DFT results

wurtzite-structure ZnO containing 8.33 at.% lithium and 8.33 at.% yttrium relative to total cations, zero stress, one Zn40Li4Y4O48 special quasirandom structure (SQS) by LDA (remark: the same calculation in r2SCAN+rVV10 missed its lab check) -> εxx^∞ (x ⊥ c) 4.61, optical dielectric constant along the c-axis 4.65